DFT results

* Mg2Au2Ag3 in C2/m, (100) surface, 8.8 Å film: r²SCAN ⟨d_NN⟩ 2.762 Å, distance between the top and bottom atomic planes of the slab 7.793 Å, shortest nearest-neighbor distance 2.703 Å
* AlCu₃Ti₂ in P6₃/mmc, hexagonal, (10-10) face, 4.3 Å thick layer: r²SCAN ⟨d_NN⟩ 2.505 Å, distance between the top and bottom atomic planes of the slab 2.998 Å, shortest nearest-neighbor distance 2.381 Å
* ZnCaP in C2/m, monoclinic, (001) face, 6.3 Å thick layer: HSE06 ⟨d_NN⟩ 2.619 Å, distance between the top and bottom atomic planes of the slab 3.549 Å, shortest nearest-neighbor distance 2.490 Å
* AlGaBAs₃ in Imm2, orthorhombic, (100) face, 11.3 Å thick layer: HSE06 ⟨d_NN⟩ 2.264 Å, distance between the top and bottom atomic planes of the slab 10.14 Å, shortest nearest-neighbor distance 2.041 Å
* GaCd₂AgO₄ in I-42m, tetragonal, (100) face, 5.1 Å thick layer: r²SCAN ⟨d_NN⟩ 1.967 Å, distance between the top and bottom atomic planes of the slab 4.097 Å, shortest nearest-neighbor distance 1.816 Å
* RhMn3Te8 in R-3m, sheet, 2 layers: r²SCAN+rVV10 ⟨d_NN⟩ 2.668 Å, distance between the outermost atomic planes 9.498 Å, average spacing between adjacent layers 6.375 Å
* CuSrAs, (11-20) thin film, thickness t ≈ 8 Å (ordered-cell indices), P substitution at the outermost As sites: PBEsol ⟨d_NN⟩ 2.489 Å, distance between the outermost atomic planes 6.245 Å, distance from a substituted site to the nearest host atom in the film 2.194 Å
* MnCr₅, (100) thin film, thickness ≈ 13 Å, indexed as {100} in the underlying cubic cell, Fe substituted for the outermost Cr: PBEsol (remark: doubtful) ⟨d_NN⟩ 2.400 Å, distance between the outermost atomic planes 11.05 Å, distance from a substituted site to the nearest host atom in the film 2.373 Å
* Pb₆S₅ in C2/m, monoclinic, (110) face, 5.9 Å thick layer: PBEsol ⟨d_NN⟩ 2.693 Å, distance between the top and bottom atomic planes of the slab 4.636 Å, shortest nearest-neighbor distance 2.670 Å
* AlHf₂B₆ in P6/mmm, hexagonal, (10-10) face, 4.6 Å thick layer: r²SCAN ⟨d_NN⟩ 1.930 Å, distance between the top and bottom atomic planes of the slab 3.145 Å, shortest nearest-neighbor distance 1.648 Å
* TiLaNaO₄ in P4/nmm, tetragonal, (100) face, 3.7 Å thick layer: HSE06 ⟨d_NN⟩ 2.001 Å, distance between the top and bottom atomic planes of the slab 4.399 Å, shortest nearest-neighbor distance 1.712 Å
* hexagonal ZrO in P-62m, (10-10) surface, 7.6 Å film: r²SCAN ⟨d_NN⟩ 2.184 Å, distance between the top and bottom atomic planes of the slab 5.742 Å, shortest nearest-neighbor distance 2.140 Å
* Zn₂Ba₂PAsO in Cm, monoclinic, (010) face, 8.1 Å thick layer: r²SCAN ⟨d_NN⟩ 2.287 Å, distance between the top and bottom atomic planes of the slab 6.453 Å, shortest nearest-neighbor distance 1.951 Å
* Co₂Sr₃O₄Cl₂, (101) thin film, approximately 8 Å thick, with Fe on the outermost Co sites: PBEsol ⟨d_NN⟩ 2.255 Å, distance between the outermost atomic planes 7.557 Å, distance from a substituted site to the nearest host atom in the film 1.874 Å
* Sn₃Ag₂Au₃ in P6₃/mcm, hexagonal, (11-20) face, 8.2 Å thick layer: PBEsol ⟨d_NN⟩ 2.779 Å, distance between the top and bottom atomic planes of the slab 7.107 Å, shortest nearest-neighbor distance 2.676 Å
* Y₃PSe₂, (10-10) thin film, thickness ≈ 14 Å, indexed as {211} in the underlying cubic cell, Sc substituted for the outermost Y: PBEsol ⟨d_NN⟩ 2.710 Å, distance between the outermost atomic planes 12.71 Å, distance from a substituted site to the nearest host atom in the film 2.527 Å